Simulation summary

Calculations on a pair made of Si-site Ga and a C self-interstitial in 4H-SiC [P6₃mc] (polytype 4H, quasicubic (k) Si lattice site, defect charge 0, total spin 1/2, point group ≈ Cs) with PBEsol on HSE06 geometries yield a spin population summed over all C atoms of 0.74 electrons, a spin population summed over all Ga atoms of 0.00 electrons and a spin population summed over all Si atoms of 0.26 electrons.
Calculations on a pair made of O-site C and Hf-site Zr in monoclinic HfO₂ (defect charge +1, S = 1/2, O position (3 × Hf, d_avg = 2.08 Å), ~C1 point symmetry) with PBEsol on HSE06 geometries yield a spin population summed over all C atoms of 0.65 electrons, a spin population summed over all Hf atoms of 0.07 electrons, a spin population summed over all O atoms of 0.25 electrons and a spin population summed over all Zr atoms of 0.04 electrons.